* clean 2×1-reconstructed Si(001) surface, band of the Si-H stretch of SiH bonded to three Si (one mode per cell) at the reacting site after the step BH3(g) → BH2* + H* (at the two atoms of one dimer (bare Si and bare Si)), 2.4 nm² cell: rev-vdW-DF2 (remark: the product may have lower forms) harmonic wavenumber 2053 cm-1
* alpha-quartz SiO2 (P3221), C on O's site next to Zr on Si's site, charge +2, C1 symmetry, local vibrational mode: the only one, mainly a stretch of O-C: PBEsol at r2SCAN's lattice (remark: its lab check passed, but had no case like this) harmonic wavenumber 1534 cm-1